Computed values

formula, case, theory, remark, 0/-1 trap level above the In₀.₅Ga₀.₅As valence band edge [eV]
As dangling bond (back-bonded to two Ga and one In) with added F near the Al₂O₃/In₀.₅Ga₀.₅As(110) interface, "in In₀.₅Ga₀.₅As, 1.0 Å from interface 2 (lower (110) face of In₀.₅Ga₀.₅As, against Al₂O₃)", TASK, one site in one model; a metastable level in HSE06; a lower structure may be missing; the passivant also bonds to other atoms; the passivant doesn't stay bonded at the defect; the defect moves or rebonds away from this site; its depth differs with its charge; the same calculation in HSE06 missed its lab check, 0.15